Simulation summary

Calculations on Ni5Sc6Zn in Cmmm with DFT-r2SCAN yield a reflectance dip wavelength of 570 nm and a reflectivity at the dip wavelength of 33 %.

Calculations on BaSnBi in Immm with r2SCAN+rVV10 yield a reflectance dip wavelength of 620 nm and a reflectivity at the dip wavelength of 40 %.

Calculations on B4Ir3Pd2Y2 in Fmmm with DFT-r2SCAN yield a reflectance dip wavelength of 400 nm and a reflectivity at the dip wavelength of 35 %.

With DFT-r2SCAN, we obtain for AlAuSr in P4/nmm a reflectance dip wavelength of 600 nm and a reflectivity at the dip wavelength of 56 %.